Relaxed structures from a DFT study of Ga on Si's site next to Mg on Si's site in SiC (P63mc); 4H polytype, on the hexagonal site of Si and the quasi-cubic site of Si

They can include metastable forms, forms that only their symmetry keeps from distorting, and reference structures, such as a clean host or a free molecule. Many lattices were held, and may come from another functional. Learned potentials proposed many of the starting structures, and made any amorphous part.

A supercell with the defect (80 C, 1 Ga, 1 Mg and 78 Si atoms, charge -1, net moment 2 μB), relaxed in HSE06:
160
Lattice="-6.1558 10.6622 0 7.6948 -2.6655 -10.0772 -12.3116 -5.3311 0" pbc="T T T"
Si -4.581 -2.684 -10.061
Si -1.526 -2.671 -10.075
Si -6.153 0.041 -10.068
Si -3.077 0.002 -10.075
Si 3.042 -0.037 -10.051
Si -10.768 2.667 -10.075
Si -4.619 2.681 -10.073
Si -6.122 -5.362 -10.036
C -6.133 -5.339 -8.155
C -3.074 -5.332 -8.184
C -4.61 -2.668 -8.177
C -1.537 -2.666 -8.186
C 1.533 -2.667 -8.191
C 4.62 -2.661 -8.194
C -9.229 -0.005 -8.195
C -6.156 0 -8.186
C -3.079 0.001 -8.187
C -0.004 -0.002 -8.194
C 3.065 -0.008 -8.167
C -10.767 2.665 -8.185
C -7.697 2.664 -8.193
C -4.618 2.668 -8.185
C -1.541 2.666 -8.188
C 1.545 2.665 -8.201
C -6.155 5.329 -8.186
C -3.077 5.334 -8.19
C 0.002 5.331 -8.191
C -7.673 -2.678 -8.032
Si 0 -3.556 -7.556
Si -4.618 -0.889 -7.554
Si -1.54 -0.887 -7.557
Si 1.532 -0.889 -7.553
Si 4.618 -0.883 -7.557
Si -9.233 1.766 -7.561
Si -6.162 1.775 -7.56
Si -3.079 1.779 -7.552
Si 0.009 1.778 -7.57
Si -7.695 4.438 -7.558
Si -4.615 4.445 -7.551
Si -1.539 4.444 -7.557
Si 1.545 4.437 -7.567
Si -3.078 7.115 -7.566
Si 0.001 7.108 -7.563
Si -4.608 -6.226 -7.54
Si -6.157 -3.554 -7.527
Si -3.073 -3.556 -7.55
Si -7.695 -0.909 -7.548
Si 3.091 1.781 -7.549
C -7.692 -6.209 -5.663
C -3.073 -3.555 -5.656
C -10.77 -0.892 -5.669
C -4.619 -0.888 -5.658
C -1.541 -0.887 -5.661
C 1.533 -0.885 -5.666
C -12.314 1.779 -5.667
C -9.24 1.774 -5.664
C -6.169 1.773 -5.678
C -3.08 1.78 -5.661
C 0.008 1.773 -5.684
C -7.699 4.438 -5.667
C -4.616 4.445 -5.659
C -1.543 4.446 -5.664
C -6.157 7.108 -5.664
C -3.079 7.124 -5.682
C -9.243 -3.56 -5.647
C -6.133 -3.562 -5.631
C -7.697 -0.877 -5.646
C -10.767 4.437 -5.649
Si 0.003 5.327 -5.052
Si -1.54 8.01 -5.054
Si -6.149 -5.329 -5.029
Si -7.691 -2.667 -5.049
Si -4.609 -2.664 -5.027
Si -1.535 -2.663 -5.035
Si -9.234 -0.001 -5.037
Si -6.161 0.003 -5.034
Si -3.079 0.007 -5.034
Si 0.001 0.006 -5.041
Si 3.074 0.003 -5.038
Si -10.774 2.662 -5.037
Si -7.701 2.662 -5.04
Si -4.634 2.66 -5.037
Si -1.524 2.661 -5.041
Si 1.541 2.662 -5.038
Si -9.23 5.33 -5.034
Si -6.159 5.327 -5.042
Si -3.077 5.354 -5.035
Si -4.617 8.007 -5.048
C -7.69 -2.671 -3.15
C -12.303 -0.005 -3.166
C 0.006 -0.005 -3.153
C -4.718 2.611 -3.191
C -1.443 2.619 -3.192
C -13.842 2.702 -3.17
C -7.721 2.664 -3.151
C -6.168 5.325 -3.168
C -3.084 5.449 -3.17
C -4.626 8.026 -3.172
C -9.232 -5.329 -3.148
C -10.753 -2.663 -3.147
C -4.609 -2.66 -3.139
C -9.237 -0.002 -3.147
C -6.166 -0.017 -3.146
C -3.077 0.006 -3.144
C -10.782 2.664 -3.146
C -12.307 5.338 -3.142
C -9.238 5.331 -3.146
C -7.694 7.998 -3.146
Si -13.834 0.922 -2.575
Ga -3.082 3.556 -2.551
Si -10.771 -4.44 -2.525
Si -7.695 -4.441 -2.521
Si -12.303 -1.789 -2.532
Si -9.224 -1.78 -2.522
Si -6.158 -1.784 -2.521
Si -3.073 -1.768 -2.516
Si -10.774 0.886 -2.523
Si -7.698 0.886 -2.524
Si -4.633 0.89 -2.528
Si -1.523 0.897 -2.53
Si -6.167 3.543 -2.533
Si -15.394 3.558 -2.53
Si -12.31 3.566 -2.522
Si -9.243 3.553 -2.521
Si -10.77 6.226 -2.517
Si -7.694 6.218 -2.518
Si -4.646 6.258 -2.536
Si -6.153 8.893 -2.521
C -13.623 1.019 -0.717
C -4.78 6.318 -0.714
C -10.771 -4.44 -0.625
C -12.304 -1.781 -0.621
C -9.228 -1.778 -0.621
C -6.16 -1.786 -0.622
C -10.749 0.891 -0.623
C -7.693 0.888 -0.626
C -4.634 0.861 -0.626
C -1.528 0.873 -0.626
C -3.073 3.292 -0.593
C -15.394 3.557 -0.63
C -12.297 3.578 -0.624
C -9.239 3.556 -0.623
C -6.16 3.553 -0.629
C -13.855 6.22 -0.622
C -10.778 6.226 -0.622
C -7.727 6.218 -0.623
C -9.234 8.888 -0.621
C -6.168 8.912 -0.624
Si -10.767 -2.668 0
Si -7.696 -2.67 0.001
Si -6.166 -0.013 -0.003
Si -3.078 0.002 -0.006
Si -7.697 2.667 -0.006
Si -15.395 5.33 -0.005
Si -9.248 5.332 0
Si -6.165 5.345 -0.023
Mg -3.099 5.333 -0.05
Si -10.773 8 -0.001
Si -7.696 7.996 -0.006
Si -4.637 7.994 -0.016

A supercell with the defect (80 C, 1 Ga, 1 Mg and 78 Si atoms, charge -1), relaxed in HSE06:
160
Lattice="-6.1558 10.6622 0 7.6948 -2.6655 -10.0772 -12.3116 -5.3311 0" pbc="T T T"
Si 0.012 -5.343 -10.051
Si -1.536 -2.666 -10.074
Si -7.675 2.674 -10.066
Si -1.547 2.669 -10.057
Si -3.077 5.323 -10.054
Si -4.617 2.679 -10.03
C -6.155 -5.332 -8.195
C -3.071 -5.33 -8.197
C -7.694 -2.664 -8.192
C -4.615 -2.662 -8.191
C -1.539 -2.662 -8.184
C 1.538 -2.664 -8.189
C 4.615 -2.668 -8.194
C -9.238 0.001 -8.194
C -6.156 0.005 -8.197
C -3.075 0.004 -8.189
C -0.005 0.003 -8.192
C 3.073 0.002 -8.198
C -10.774 2.659 -8.198
C -7.707 2.657 -8.167
C -1.526 2.66 -8.163
C 1.539 2.665 -8.189
C -3.077 5.343 -8.162
C -0.001 5.33 -8.188
C -6.151 5.354 -8.159
C -4.608 2.652 -8.136
Si -4.607 -6.226 -7.58
Si -6.153 -3.553 -7.568
Si -3.078 -3.555 -7.557
Si -7.695 -0.88 -7.578
Si -4.618 -0.88 -7.566
Si -1.543 -0.887 -7.557
Si 1.529 -0.891 -7.569
Si 4.608 -0.893 -7.575
Si -9.238 1.775 -7.555
Si 3.075 1.776 -7.565
Si -7.686 4.44 -7.56
Si -1.54 4.442 -7.551
Si 1.537 4.442 -7.561
Si -0.002 7.108 -7.562
Si -0.001 -3.547 -7.543
Si -6.159 1.78 -7.548
Si -3.072 1.776 -7.538
Si 0.003 1.775 -7.549
Si -4.617 4.443 -7.545
Si -3.081 7.112 -7.549
C -7.713 -6.23 -5.694
C -9.237 -3.558 -5.672
C -6.154 -3.557 -5.674
C -3.084 -3.555 -5.663
C -10.774 -0.891 -5.662
C -7.695 -0.869 -5.686
C -4.621 -0.876 -5.679
C -1.547 -0.889 -5.662
C 1.518 -0.898 -5.693
C -12.315 1.776 -5.664
C -9.238 1.773 -5.66
C -6.158 1.779 -5.654
C 0.004 1.774 -5.654
C -10.752 4.428 -5.699
C -7.686 4.437 -5.673
C -4.615 4.445 -5.651
C -1.538 4.443 -5.655
C -6.162 7.111 -5.652
C -3.084 7.11 -5.656
C -3.071 1.777 -5.646
Si -6.157 -5.359 -5.107
Si -7.695 -2.659 -5.089
Si -10.768 -2.668 -5.037
Si -1.546 -2.666 -5.033
Si -4.617 -2.649 -5.037
Si -12.311 0.001 -5.037
Si -9.236 0.001 -5.043
Si -6.153 0.008 -5.042
Si -3.08 0.002 -5.034
Si -0.004 -0.006 -5.037
Si 3.055 -0.018 -5.046
Si -10.773 2.664 -5.043
Si -7.696 2.667 -5.038
Si -4.614 2.668 -5.036
Si -1.533 2.666 -5.032
Si -9.222 5.324 -5.042
Si -6.156 5.331 -5.036
Si -3.077 5.334 -5.035
Si -4.625 8 -5.035
Si -1.544 7.998 -5.039
C -12.177 5.146 -3.298
C -9.356 -5.408 -3.224
C -4.614 -2.555 -3.186
C -7.684 -2.409 -3.244
C -9.236 0.015 -3.153
C -6.156 0.041 -3.152
C -10.755 2.643 -3.153
C -9.144 5.275 -3.192
C -10.771 -2.671 -3.147
C -12.31 -0.004 -3.146
C -3.075 0.018 -3.145
C -0.025 -0.003 -3.149
C -13.866 2.642 -3.149
C -7.69 2.656 -3.148
C -4.613 2.673 -3.147
C -1.534 2.67 -3.144
C -6.144 5.325 -3.147
C -3.076 5.325 -3.146
C -7.704 7.994 -3.146
C -4.631 7.974 -3.147
Si -10.769 -4.469 -2.535
Mg -7.668 -4.447 -2.496
Si -12.308 -1.78 -2.518
Si -9.257 -1.763 -2.503
Si -3.083 -1.762 -2.524
Si -6.112 -1.729 -2.51
Si -13.856 0.879 -2.519
Si -10.777 0.884 -2.513
Si -7.693 0.897 -2.516
Si -4.608 0.903 -2.518
Si -1.541 0.893 -2.521
Si -12.319 3.503 -2.516
Si -15.407 3.559 -2.535
Si -9.221 3.555 -2.524
Si -6.155 3.554 -2.521
Si -3.074 3.555 -2.52
Ga -10.758 6.246 -2.485
Si -7.689 6.209 -2.525
Si -4.616 6.212 -2.521
Si -6.163 8.88 -2.524
C -10.766 -4.447 -0.629
C -12.307 -1.777 -0.623
C -9.226 -1.776 -0.617
C -6.149 -1.772 -0.616
C -13.848 0.888 -0.623
C -10.77 0.889 -0.62
C -7.694 0.89 -0.62
C -4.615 0.891 -0.623
C -1.537 0.889 -0.624
C -15.389 3.559 -0.629
C -12.311 3.559 -0.621
C -9.234 3.559 -0.624
C -6.157 3.555 -0.625
C -3.076 3.555 -0.624
C -7.696 6.217 -0.622
C -4.615 6.219 -0.623
C -9.235 8.885 -0.622
C -6.157 8.882 -0.627
C -10.771 6.221 -0.497
C -13.834 6.23 -0.44
Si -10.766 -2.673 -0.009
Si -12.31 0 -0.002
Si -6.155 -0.002 0.001
Si -3.078 -0.005 -0.005
Si 0.006 -0.004 -0.011
Si -13.853 2.674 -0.011
Si -10.773 2.674 -0.003
Si -7.701 2.67 -0.004
Si -4.619 2.667 -0.006
Si -1.537 2.664 -0.006
Si -6.16 5.332 -0.004
Si -3.078 5.331 -0.005
Si -7.699 7.994 -0.006
Si -4.615 8.001 -0.011
